Calculated properties

Formula  Space group  System  Functional  Remark  Result
GaAgSc2  Fm-3m  -  MS2  doubtful: the average over energy may be far from the value at the Fermi level itself, and can even change the other way  electronic density of states near the Fermi level (within about 0.2 eV) 0.636 states/eV per atom
RuSc6P2  P-62m  -  N12  -  electronic density of states near the Fermi level (within about 0.2 eV) 1.202 states/eV per atom
PdCoTi4  P4/mmm  -  OFR2  -  electronic density of states near the Fermi level (within about 0.2 eV) 0.692 states/eV per atom; spin polarization around the Fermi energy 7.02 %; max. atomic spin moment m_s 0.820 Bohr magnetons
CuAg2Mg  I4/mmm  biaxial ε_∥ = +2.4%, (110) plane  vdW-DF3-opt1  -  electronic density of states near the Fermi level (within about 0.2 eV) 0.297 states/eV per atom; mean Fermi speed 12.10 10⁵ m/s; average of the two in-plane principal stresses (tension taken as positive) 3.600 GPa